Calculated properties

Within HSE06, a pair made of substitutional magnesium on the gallium site and substitutional germanium on the gallium site in monoclinic Ga$_2$O$_3$ (charge +1, spin 1/2, on the Ga site with 4 O at a mean 1.84 Å and the Ga site with 6 O at a mean 2.00 Å, about C1 symmetry, nucleus: O with 2 Ga at 1.90 Å and 1 Mg at 2.10 Å, with the most spin) is found to have a principal ¹⁷O hyperfine value (smallest in size) of 16.2 MHz, a principal ¹⁷O hyperfine value (middle in size) of 17.2 MHz, a principal ¹⁷O hyperfine value (largest in size) of -259 MHz and a core-polarization part of the isotropic ¹⁷O hyperfine coupling of 78.7 MHz.
Within HSE06, a pair made of substitutional tantalum on the zirconium site and substitutional germanium on the zirconium site in baddeleyite (O$_2$Zr) (charge 0, spin 1/2, about C1 symmetry, nucleus: O with 3 Zr at 2.09 to 2.18 Å, 2.54 Å from the atom with the most spin) (remark: this charge is never the stable one) is found to have a principal ¹⁷O hyperfine value (smallest in size) of -32.1 MHz, a principal ¹⁷O hyperfine value (middle in size) of -32.2 MHz, a principal ¹⁷O hyperfine value (largest in size) of -48.7 MHz and a core-polarization part of the isotropic ¹⁷O hyperfine coupling of 3.85 MHz.